TiNbVN3 in P3m1, under biaxial strain of +1.6% in the (11-20) plane by DFT-PBE → strain normal to the (11-20) plane -0.793 %